First-principles data

Y3HfRu4 (P4/mmm) was studied in r²SCAN, where its colour CIELAB (L*) equals 72, its colour CIELAB (a*) equals 2, its colour CIELAB (b*) equals 8 and its colour CIELAB (C*) equals 9.

Within r²SCAN, LaCuSi2 (Cmcm) is found to have a states at the Fermi level per eV per atom of its element (La 5d) of 0.31, a states at the Fermi level per eV per atom of its element (La 4f) of 0.081, a states at the Fermi level per eV per atom of its element (Cu 3d) of 0.089 and a states at the Fermi level per eV per atom of its element (Si 3p) of 0.19.